the [Hf(C5H7O2)2(H2O)4]2+ cation in aqueous media (square antiprismatic, singlet, ligand bound by 4 carbonyl O; ligand, in any protonation state: acetylacetonate) was studied in ωB97M-V/SMD//B3LYP-D4 with no outer waters, where its lowest Wiberg bond order from Hf to the ligand's carbonyl O equals 0.52, its highest Wiberg bond order from Hf to the ligand's carbonyl O equals 0.54, its min. Hf–O(aqua) Wiberg bond order (WBO) equals 0.33 and its greatest Hf–O_w Wiberg index among the water ligands equals 0.36.